Relaxed structures from a DFT study of the reaction SiHCl3* → SiHCl2* + Cl* on Si-terminated PtSi(011) (axes b < a < c) precovered with 3.8 PF3 per nm²

They can include metastable forms and reference structures, such as a clean host or a free molecule. Learned potentials proposed many of the starting structures, and made any amorphous part.

A slab (F18P6Pt48Si48), relaxed in rev-vdW-DF2 with the first 48 atoms held:
120
Lattice="13.2958 0 0 -5.9615 11.8844 0 0 0 27.5" pbc="T T F"
Si 6.135 1.099 6
Si 12.101 1.52 6
Si 1.321 4.07 6
Si 7.286 4.491 6
Si -3.494 7.041 6
Si 2.472 7.462 6
Si 4.988 10.012 6
Si -2.342 10.433 6
Pt 3.877 0.831 6.859
Pt 8.06 2.352 6.859
Pt -0.938 3.802 6.859
Pt 3.245 5.323 6.859
Pt 7.544 6.773 6.859
Pt -1.569 8.294 6.859
Pt 2.729 9.744 6.859
Pt 6.912 11.265 6.859
Pt 10.164 0.376 7.21
Pt 1.167 1.826 7.21
Pt 5.35 3.347 7.21
Pt 9.648 4.797 7.21
Pt 0.535 6.318 7.21
Pt 4.834 7.768 7.21
Pt -4.279 9.289 7.21
Pt 0.019 10.739 7.21
Si 7.906 0.108 8.069
Si 10.422 2.658 8.069
Si 3.091 3.079 8.069
Si 5.607 5.629 8.069
Si -1.723 6.051 8.069
Si 0.793 8.601 8.069
Si 6.758 9.022 8.069
Si -4.021 11.572 8.069
Si 4.608 0.151 9.099
Si 7.124 2.701 9.099
Si -0.206 3.122 9.099
Si 2.31 5.672 9.099
Si 8.275 6.093 9.099
Si -2.505 8.643 9.099
Si 3.461 9.065 9.099
Si 5.977 11.615 9.099
Pt 0.567 0.984 9.958
Pt 4.866 2.433 9.958
Pt 9.049 3.955 9.958
Pt 0.051 5.405 9.958
Pt 4.234 6.926 9.958
Pt 8.533 8.376 9.958
Pt -0.58 9.897 9.958
Pt 3.719 11.347 9.958
Pt 5.805 9.402 10.24
Pt 6.952 0.5 10.258
Pt 11.174 1.95 10.262
Pt 2.152 3.458 10.332
Pt 6.332 4.933 10.278
Pt -2.656 6.434 10.294
Pt 1.525 7.908 10.267
Pt -3.264 10.861 10.265
Si 6.558 7.237 11.041
Si 1.715 10.218 11.024
Si 2.883 1.288 11.069
Si 8.967 1.625 11.144
Si -1.944 4.263 11.111
Si 7.799 10.541 11.097
Si 4.089 4.665 11.267
Si -0.716 7.606 11.262
Si 5.596 1.642 12.242
Si 0.762 4.568 12.238
Si -0.453 1.191 12.294
Si 8.13 4.132 12.272
Si 3.263 7.074 12.292
Si 9.292 7.556 12.282
Si -1.557 10.083 12.314
Si 4.392 10.566 12.263
Pt 5.24 8.351 12.878
Pt 0.417 11.334 12.927
Pt 5.737 3.93 13.04
Pt 10.134 5.397 13.023
Pt 0.912 6.84 13.002
Pt 2.474 9.263 13.033
Pt 10.536 0.916 13.144
Pt 1.57 2.427 13.052
Pt 7.354 6.287 13.061
Pt -3.874 9.826 13.061
Pt 3.622 0.405 13.193
Pt 7.894 1.894 13.241
Pt -1.208 3.331 13.191
Pt 6.706 10.774 13.206
Pt -1.664 7.924 13.63
Pt 3.122 4.991 13.728
Si 1.342 0.131 13.952
Si 3.885 2.679 13.976
Si 9.814 3.148 14.202
Si -0.891 5.559 14.154
Si 5.26 6.287 14.248
Si 7.353 8.536 14.152
Si 2.576 11.499 14.153
Si 0.442 9.256 14.289
P 2.384 5.292 15.832
P -2.304 8.147 15.79
P 0.663 0.549 16.083
F 5.973 1.232 16.122
P 4.996 2.442 16.051
P 6.22 7.554 16.189
P 1.578 10.483 16.217
F 12.516 1.084 16.326
F 1.196 4.401 16.349
F -3.602 7.418 16.285
F 1.906 6.68 16.368
F -2.586 9.577 16.379
F 5.89 3.583 16.626
F 2.529 9.343 16.768
F 1.484 1.583 16.919
F 7.004 6.361 16.889
F -1.315 7.631 16.898
F 3.408 4.947 16.986
F 4.847 7.54 17.028
F -5.272 11.212 17.047
F 2.177 11.666 17.147
F 6.824 8.709 17.154
F 0.326 10.298 17.221
F 4.118 2.13 17.311
